DFT results

[PBEsol+DMFT] vanadium palladium telluride VPd5Te (P4/mmm, No. 123), -1.5% [001] uniaxial strain: calculated bandgap = 0.00 eV